First-principles data

Within r2SCAN molecular dynamics, the recoil ejection of OH from the surface of hydroxylated MgO(111), with 13.1 bridging OH per nm² (whole OH group kicked along the outward surface normal, 3 O–Mg bonds to the surface, group's O atom 0.96 Å below the topmost atom, 0.91 nm² cell, 0 K) (remark: not checked against measurements; the fragment may still share charge with the slab where its flight was stopped; the threshold for a recoil of one of its atoms alone could be quite different) is found to have a recoil ejection threshold of 6.82 eV and a recoil threshold energy normalised by the frozen-atom removal energy of 1.14.
Within HSE06, Fe-doped wurtzite AlN with Fe on 8.33% of cation sites (cell and ions relaxed to zero stress, one Al44Fe4N48 SQS cell, single ferroelectric domain) (remark: not checked against measurements) is found to have a stiffness tensor element c11 of 392 GPa, a stiffness tensor element c12 of 142 GPa, a stiffness tensor element c13 of 114 GPa, a stiffness tensor element c33 of 367 GPa and a stiffness tensor element c44 of 117 GPa.
Within RPBE on r2SCAN geometries, vacancy-assisted iron migration in AlCTa2 (P63/mmc) (substitutional on the Al site, paired with V_Al) (remark: not checked against measurements; activation energies built on it missed their lab check) is found to have an Em in the (001) plane of 0.79 eV and a peak energy of the highest impurity–vacancy exchange step, measured from the most strongly bound impurity–vacancy pair of 0.79 eV.
Within r2SCAN ΔSCF on HSE06 geometries, an In atom (bonded to 5 O at 2.08 to 2.44 Å; 2.4 Å from the defect's centre; 6.0 Å into the amorphous InGaZnO4 from the other interface) at an O vacancy with added F (charge +1; 6.0 Å into the amorphous InGaZnO4 from the interface) in a stack of amorphous Al2O3 on amorphous InGaZnO4 (remark: atoms' shifts narrowly missed their lab check; one small model of the interface; includes a wider rearrangement of the stack) is found to have an In 3d CLS vs. the same atom with the defect absent of 0.31 eV.
B on Si's site next to O on N's site in Si2N2O (Cmc21) (charge +1, spin 1/2, about C1 symmetry, nucleus: N with 3 Si at 1.70 to 1.75 Å, 2.72 Å from the atom with the most spin) was studied in PBEsol on HSE06 geometries, where its isotropic hyperfine parameter A_iso of ¹⁴N equals 4.04 MHz, its ¹⁴N anisotropic hyperfine constant b (A∥ = a + 2b) equals 3.03 MHz, its quadrupolar coupling constant CQ for nitrogen-14 equals -1.64 MHz and its Voronoi spin population of the atom equals 0.060 electrons.
Within rev-vdW-DF2, solid Ti(C9H20N3)2Cl2 (C9H20N3 has SMILES CCN=C([N-]C(C)(C)C)N(C)C) (molecular crystal, space group P21/c, 4 formula units per primitive cell, hypothetical packing copied from the Zr analogue, an ordered model of a disordered crystal) (remark: this method missed its lab check on differences between like compounds; this functional's sublimation energies depend on the pseudopotentials) is found to have a magnitude of the static lattice energy (vibrations neglected) of 163.4 kJ/mol, a sublimation enthalpy at 298 K, estimated as the static lattice energy magnitude minus 2RT of 158.4 kJ/mol, a ΔE (crystal → unrelaxed gas-phase molecules) of 173.8 kJ/mol and an energy of the gas-phase optimised molecule relative to the isolated molecule in its crystal conformation of -10.4 kJ/mol.
Within HSE06 ΔSCF on r2SCAN geometries, a nearest-neighbor Se_S–Se_S pair in 2H-MoS2 (P63/mmc) (2H polytype, at the measured lattice, charge 0, atom: Se with 3 Mo at 2.51 Å and 6 S at 3.19 Å, part of the defect) (remark: such values missed their lab check, which had only other elements) is found to have a ΔEB(Se 3d) relative to Se_S (q = 0) of -0.02 eV.
A nearest-neighbor La_Hf–V_O pair in hafnon (HfO4Si) (charge +2, spin 1/2, about C1 symmetry, nucleus: Hf with 8 O at 2.04 to 2.29 Å, 2.1 Å from the atom with the most spin) was studied in PBEsol on HSE06 geometries (remark: the defect's images may have set the spin's place; the isotropic part lacks core polarization), where its ¹⁷⁷Hf isotropic hyperfine parameter a_iso equals -12.4 MHz and its ¹⁷⁷Hf dipolar HFC A_dip (A∥ = A_iso + 2A_dip) equals -0.45 MHz.
a shorted capacitor of polar (Pca21) Hf0.5Zr0.5O2 (001) between Ta-ended TaN(111) electrodes (8 cation planes thick, ordered alloy, rock-salt TaN strained to fit the film, abrupt single-domain model, polarization counted from cubic fluorite, with 1/2 O added for each outermost cation at its top interface, polarized away from the top interface) was studied in TASK on r2SCAN+rVV10 geometries (remark: not checked against measurements; an electrode reconstructed; an electrode reconstructed in the reference capacitor), where its change in electron barrier height at the top interface relative to the stoichiometric interface equals -0.32 eV.
Within DD-r2SCAN, Mo_i in corundum (Al2O3) (N↑ − N↓ equivalent to 1 μB at q = -1 and 0 μB at q = -2) (remark: one charge is never the lowest (negative U); such values missed their lab check) is found to have a vertical emission energy for radiative electron capture at charge state -1 of 1.08 eV, a vertical optical ionization energy, electron to the conduction band, initial charge state -2 of 3.33 eV, a vertical luminescence energy for valence-band hole capture, initial defect charge -2 of 6.82 eV and a vertical valence-band-to-defect transition energy, initial charge -1 of 9.06 eV.
An O atom (neighbours Zn at 2.09 Å (which has 4 O), In at 2.22 Å (5 O), In at 2.23 Å (5 O), In at 2.34 Å (7 O)) in amorphous multicomponent oxide with In, Ga and Zn cations in a mole ratio of 2:1:2 (pristine, quenched model 5, 1 eV broadening, energies calibrated against the measured ZnO peak) was studied in r2SCAN with a full core hole (remark: such values missed their lab check; a learned potential made the glass), where its rising-edge energy at 0.25 Mb in the O K-edge absorption spectrum equals 531.37 eV, its absorption-weighted mean photon energy ⟨E⟩ at the O K edge from 528 to 548 eV equals 538.00 eV, its energy position of peak 1 of 3 in the O K-edge X-ray absorption near-edge structure equals 532.8 eV, its hν at the 2nd of 3 O K-edge absorption maxima equals 537.1 eV and its O K-edge photoabsorption peak location (no. 3 of 3) equals 539.5 eV.
Ir_i in α-quartz O2Si (charge +2, spin 1/2, about C1 symmetry, nucleus: O with 2 Si at 1.61 to 1.62 Å, 3.5 Å from the atom with the most spin) was studied in DD-PBE0 on HSE06 geometries, where its ¹⁷O isotropic hyperfine coupling constant equals -1.50 MHz, its axial component of the ¹⁷O hyperfine tensor, (A∥ − A_iso)/2 equals -0.92 MHz, its nuclear quadrupole coupling constant of ¹⁷O equals -5.45 MHz and its Voronoi spin population of the atom equals 0.008 electrons.
An O atom (bonded to 1 In, 1 Ga and 1 Zn; 2.82 Å from the defect) at an O vacancy holding one H (charge -1; as H on metal; the missing O was bonded to 3 In; nearest metals In at 1.8 Å, In at 2.3 Å, In at 2.5 Å, Zn at 2.9 Å and Ga at 3.0 Å) in amorphous In-Ga-Zn oxide (In:Ga:Zn = 2:3:1) was studied in r2SCAN (remark: not checked against measurements; a learned potential made the glass; metals trap two of the electrons, and in HSE06 such forms are almost never as stable as charge +1; without the cell's charged background, about 0.2 eV higher per unit of positive charge; with the core hole its sign may differ), where its initial-state oxygen 1s core-electron binding energy minus its mean value in the film without defects equals -0.14 eV and its defect-induced initial-state shift in the O 1s binding energy of the same atom equals 0.00 eV.
Within r2SCAN+rVV10 on rev-vdW-DF2 geometries, an ordered monolayer of the amine C10H6F17N (R-NH2 → RNH2*, R = 1H,1H,2H,2H-perfluorodecyl) on unmodified ZrO2(-111) in the monoclinic phase (molecular coverage 3.38 nm⁻², 3 per periodic cell) (remark: not checked against measurements) is found to have a per-molecule reaction energy ΔEr (from the uncoated surface and gaseous reactant, ΔEr < 0 favorable) of -2.01 eV.
Within PBEsol on HSE06 geometries, Sc on Hf's site next to Zr on Hf's site in HfO2 (Pca21) (charge 0, spin 1/2, about C1 symmetry, nucleus: Hf with 7 O at 2.03 to 2.24 Å, 2.24 Å from the atom with the most spin) (remark: the electron may be partly the host's own; the isotropic part lacks core polarization) is found to have a ¹⁷⁷Hf isotropic hyperfine parameter a_iso of -11.7 MHz and a ¹⁷⁷Hf dipolar HFC A_dip (A∥ = A_iso + 2A_dip) of 0.01 MHz.
diffusion of the interstitial H along the (112)[1-10] symmetric tilt grain boundary in θ-CuAl2 was studied in PBEsol (remark: not checked against measurements), where its segregation energy of the defect from the CuAl2 lattice interior (negative = trapped at the boundary) equals -0.09 eV.
Within r2SCAN+rVV10 on r2SCAN geometries, cleavage on the (111) plane of CdSe (F-43m) (cut between atomic planes 2.65 Å apart, with Cd outermost on one side and Se on the other) (remark: not checked against measurements) is found to have a maximum traction under rigid separation (estimated at the r2SCAN peak-traction opening) of 11.1 GPa.
the reaction SiH3N(CH3)2* → SiH2N(CH3)2* + H* on Co/Si-terminated CoSi(100) precovered with 1.9 (Cp) per nm² (1.56 nm² cell) was studied in rev-vdW-DF2 (remark: this method missed its lab check on clean surfaces' barriers; the clean surface's cell may differ in width), where its ETS(covered) − ETS(clean), both relative to the gas phase equals 0.14 eV.
the gas-phase ligand exchange Ru(Me-amd)2(CO)2 + AlH3 → RuH(Me-amd)(CO)2 + AlH2(Me-amd) (Me-amd: N,N'-dimethylacetamidinate) was studied in ωB97X-D3(BJ) (ωB97X-V for some structures), where its molar reaction entropy ΔrS at T = 298 K and p = 1 bar equals 34.2 J/(mol K).
the reaction Ru(Me-amd)2(CO)2* → Ru(CH3NC(CH3)NCH2)(Me-amd)(CO)2* + H* on Ru(0001) precovered with 7.5 O per nm² (1.59 nm² cell, Me-amd: N,N'-dimethylacetamidinate) was studied in harmonic transition-state theory on optB88-vdW//rev-vdW-DF2 (remark: the same calculation in rev-vdW-DF2 missed its lab check on clean surfaces' barriers; may be too fast, as any rise to the separated fragments isn't counted), where its log₁₀ of the forward rate constant kf (s⁻¹) at 200 °C equals 8.2, its log₁₀ of the forward rate constant kf (s⁻¹) at 300 °C equals 9.0, its log₁₀ of the forward rate constant kf (s⁻¹) at 400 °C equals 9.6 and its log10(sr) at 300 °C, with sr the reactive sticking coefficient without blocking by the layer equals 0.0.
Within HSE06 on r2SCAN geometries, an O atom (bonded to 3 In and 1 Ga; 2.95 Å from the defect) at an O vacancy (charge 0; the missing O was bonded to 4 In; nearest metals In at 1.7 Å, In at 2.3 Å, In at 2.6 Å, In at 2.7 Å and Ga at 2.9 Å) in amorphous InGaO_x (In/Ga = 3/1) (remark: such values missed their lab check; a learned potential made the glass; it may ionize in a larger cell) is found to have an electric quadrupole coupling constant C_Q of the O-17 nucleus of -3.27 MHz.
the Ge(GeH3)Cl2⁺ + Cl + 2e⁻ channel in electron ionization of gaseous Ge(GeH3)Cl3 was studied in CCSD(T)//ωB97X-D3(BJ) (remark: not checked against measurements), where its 0 K thermochemical threshold energy equals 11.37 eV.
Interstitial Li in YAl3N4 (Cm) (an ordered alloy, in the growth that favours it most, with chemical potentials relative to the elements of 0 eV for Li) was studied in r2SCAN with HSE06 band edges (remark: a lower state may be missing; not checked against measurements), where its charge-state +1 formation energy (EF at the VB maximum) equals -2.21 eV, its charge-state -1 formation energy (EF at the VB maximum) equals 5.51 eV and its energy of defect formation with the Fermi level at the gap centre equals -0.36 eV.
Within HSE06, Mn_Ti in tetragonal O3SrTi (I4/mcm) (charge -1, spin 2, about C1 symmetry, nucleus: O with 1 Ti at 1.93 Å, 1 Mn at 1.94 Å and 4 Sr at 2.71 to 2.79 Å, 1.94 Å from the atom with the most spin) (remark: some of the distortion may be the host's own) is found to have a ¹⁷O HFC principal value Aii (lowest in magnitude) of -0.93 MHz, a principal component of A(¹⁷O) with the second-largest magnitude of -1.21 MHz, a principal component of A(¹⁷O) with the largest absolute value of 2.96 MHz and a core correction A1c to the ¹⁷O Fermi-contact hyperfine coupling of 0.05 MHz.
Within r2SCAN molecular dynamics, one impact of a neutral 75 eV Ar atom on clean (110)-oriented molybdenum surface (normally incident, aimed 0.87 Å from a top-layer Mo atom and 0.84 Å from one 2.1 Å deep, substrate temperature 0 K, depths relative to the highest substrate atom, negative above it) (remark: one trajectory, not a mean) is found to have a depth of the projectile at t = 23.5 fs of -0.45 Å, a depth of the projectile at t = 41 fs of 0.33 Å, a depth of the projectile at t = 99.6 fs of 0.06 Å, a depth of the projectile at t = 159.3 fs of -1.85 Å and a depth of the projectile at t = 197.3 fs of -3.12 Å.
the TiN/AlN/TiN stack in short circuit ((0001)-oriented wurtzite film, Ti-terminated (111) electrodes) (8 cation planes thick, rock-salt TiN strained to fit the film, abrupt single-domain model, with 1 N added for each outermost cation at its top interface, polarized toward the top interface) was studied in TASK on r2SCAN+rVV10 geometries (remark: not checked against measurements), where its out-of-plane electric field in the film (negative when opposite to the polarization) equals 5.9 MV/cm.
RuH2(PF3)4* → RuH(PF3)4* + H* on the Al-terminated RuAl(100) surface with 2.5 CH3/nm² preadsorbed (surface cell area 1.61 nm²) was studied in harmonic transition-state theory on optB88-vdW//rev-vdW-DF2 (remark: the same calculation in rev-vdW-DF2 missed its lab check on clean surfaces' barriers; any barrier to entering the layer is left out; only an estimate, as no saddle converged; may be too fast, as any rise to the separated fragments isn't counted), where its log10(sr) at 300 °C, with sr the reactive sticking coefficient without blocking by the layer equals 0.0.
Within r2SCAN, N on O's site next to Sn on In's site in bixbyite In2O3 (Ia-3) (charge 0, C1 symmetry) is found to have a length of the defect's N-Sn bond of 2.070 Å and a net integrated spin magnetization of 0 μB.
Within HSE06 ΔSCF, an O atom (bonded to 1 Al at 1.86 Å and 2 Zr at 2.09 to 2.14 Å; 0.3 Å from the defect's centre; 0.1 Å into the amorphous ZrO2 from the interface) at an O vacancy (charge +2; 0.1 Å into the amorphous Al2O3 from the interface) in a stack of all-amorphous ZrO2-on-Al2O3 stack (remark: atoms' shifts narrowly missed their lab check; one small model of the interface; includes a wider rearrangement of the stack; atoms move off their sites; the defect has rebonded away from its first site) is found to have an O 1s CLS vs. the same atom with the defect absent of 1.58 eV.
the V_O+H complex in a-InGeO with In:Ge = 5:1 (sample of 12 electron-trapping sites, Fermi energy at the conduction band edge) was studied in HSE06 (remark: a learned potential made the glass; not checked against measurements), where its fraction of sites with stable charge state +1 equals 100 %.
Within r2SCAN, Cu3Sn (Pmmn) (D0a structure, axes b < c < a, in tension along [100], other stresses relaxed) is found to have a transverse strain perpendicular to the loading direction and to [010] at 1% tensile strain of -0.4 %, a transverse strain perpendicular to the loading direction and to [010] at 2.5% tensile strain of -1.0 %, a transverse strain perpendicular to the loading direction and to [010] at 5% tensile strain of -2.0 %, a transverse strain perpendicular to the loading direction and to [010] at 7.5% tensile strain of -3.0 %, a transverse strain perpendicular to the loading direction and to [010] at 8.8% tensile strain of -3.4 % and a transverse strain perpendicular to the loading direction and to [010] at 10% tensile strain of -4.2 %.
Within r2SCAN on HSE06 geometries, a nearest-neighbor Cu_Zn–Li_Zn pair in B4 OZn (charge -1, spin 1/2, about Cs symmetry, nucleus: Zn with 4 O at 1.94 to 1.99 Å, 3.13 Å from the atom with the most spin, mean of 2 alike) is found to have a CQ(⁶⁷Zn) of -7.17 MHz and a Voronoi spin population of the atom of 0.003 electrons.